{"formula": "hafnium silicate (HfSiO₄)", "sg": "I4₁/amd", "case": "uniaxially strained by +1.5% along [001]", "xc": "HSE06", "mean transverse normal strain [%]": -0.456}
{"formula": "Rh3Cu6InSn2", "sg": "C2/m", "case": "+4.5% shear strain between [010] and [100]", "xc": "optB88-vdW", "DOS within ~0.4 eV of EF [states/eV per atom]": 0.377}